Computed values

Task: estimate the r2SCAN-D4/SMD//B3LYP-D4 result for Si–C bond cleavage in the SiC or SiCO cluster model Si(OH)3-CH2SiH3 by F⁻ in aqueous solution (3 further explicit waters, etchant at 1 mol/L, associative path) (remark: this method missed its lab check; in ωB97M-V/SMD it lies below a neighboring minimum, so is no barrier from that side).
Answer: ΔG_TS1 relative to the sum of the isolated reactants (Si–F bond making, T = 25 °C) 42.4 kJ/mol

Q: What does r2SCAN+rVV10 give for the etch step (*Si)GeHF2 + HCl(g) → *SiH + GeHClF2(g) (HCl breaking the last Ge-Si back bond) on H-terminated Si(111) (one H per surface Si atom) (1.15 nm² cell) (remark: this method missed its lab check on barriers)?
A: The forward barrier from the adsorbed state is 1.65 eV, the transition-state energy minus the sum of the isolated reactant energies is 1.38 eV and the reverse activation barrier with respect to the adsorbed final state is 1.73 eV.

Task: estimate the transition-state theory on r2SCAN+rVV10 result for the reaction MoCl5 → MoCl4* + Cl* at a full inhibitor layer of bis(dimethylamino)dimethylsilane (bound by SiMe2(NMe2)2 → SiC4H12N* + C2H6N*; 1.1 per nm²) on bare TiN(100) slab (1.78 nm² cell, gas at 10 Pa) (remark: not checked against measurements; from a constrained structure, not a true saddle; other bonds change too; the product can fall back, so it assumes a further step that takes 1 s; with estimated vibrations).
Answer: log10 of net reaction events per site per second at 250 °C, disregarding competing reactions 0.0, log10 of net reaction events per site per second at 400 °C, disregarding competing reactions 0.1 and log10 of net reaction events per site per second at 550 °C, disregarding competing reactions 0.2

Task: estimate the r2SCAN result for wz-AlN with O impurities on 6.25% of anion lattice sites, compensated by vacancies on 2.08% of cation lattice sites ((0001) film at 0% biaxial strain, Al47N45O3 cell) (remark: not checked against measurements).
Answer: a-axis length 3.108 Å and unit-cell parameter c 4.968 Å